Simulation summary

When YScGa4N6 (Cm) is calculated with DFT-PBEsol, the hole mass (harmonic mean over directions) is 1.458 m_e.
When GaIn2O6Sc (R3, No. 146) (uniaxially strained by -1.6% along [11-20]) is calculated with MACE-MPA-0+D3(BJ) (machine-learned potential), the energy relative to the unstrained cell is 1.839 meV/atom and the uniaxial stress, positive in tension is -3.066 GPa.